Calculated properties

Formula; Space group; Method; Result
zirconium niobium carbide (ZrNb₂C₂); Immm; PBEsol; mean atomic volume 13.8 Å^3/atom
In₂Ba₃As₃P; C2; HSE06; min. optical phonon freq. at Γ (imag. as negative) 39.95 cm-1
Zn₂Pd₂La₄BC; I4/mmm; PBEsol+DMFT; "max. long-lived d moment (PM state) 0.000 Bohr magnetons; largest unscreened (instantaneous) d-shell local moment 0.847 Bohr magnetons; quasiparticle mass enhancement factor m*/mb 1.005"
Ta-Au compound Ta₄Au; Fmmm; PBEsol; mean atomic volume 17.4 Å^3/atom
Sc-Hf-Rh compound ScHf₂Rh₃; P4/mmm; r²SCAN+SOC; average DOS within approximately ±0.2 eV of the Fermi level 0.741 states/eV per atom
Al₂SiGeTe₆; Cm; LDA; effective mass of electrons 0.37 m0
AlCdSbTe; R3m; r²SCAN; "D_calc 5.037 g/cc; average nearest-neighbour interatomic distance 2.700 Å; lattice parameter along the a axis 4.465 Å; c-axis lattice parameter 22.27 Å; ⟨d⟩ from the Cd site to its 4 NNs 2.820 Å"
BeNa₂GeSeS₃; P1; PBEsol; "average high-frequency dielectric constant 5.245; long-wavelength refractive index n∞ averaged over polarisation directions 2.290"